Computed values

Within r²SCAN+rVV10, PtGeO4 [C2/m] is found to have a formation energy from the elements of -1.2 eV per atom.
Cu3TcBr2F6 [C2/m] was studied in r2SCAN, where its formation energy from the elements equals -1.5 eV per atom.
Within r²SCAN+rVV10, Rb6AuI3Cl2 [C2/m] is found to have a formation energy from the elements of -1.6 eV per atom.
WIr2Al8 [Immm] was studied in r2SCAN, where its formation energy from the elements equals -0.6 eV per atom.
Within r2SCAN, Sc2Cr4Ni3C3 [C2/c] is found to have a formation energy from the elements of -0.2 eV per atom.
Within r2SCAN, Rh2SiSb [Pmc21] is found to have a formation energy from the elements of -0.6 eV per atom.
CsAg2Ca2F7 [I4/mmm] was studied in r2SCAN, where its formation energy from the elements equals -2.9 eV per atom.
La8RuRh3 [C222] was studied in r2SCAN, where its formation energy from the elements equals -0.5 eV per atom.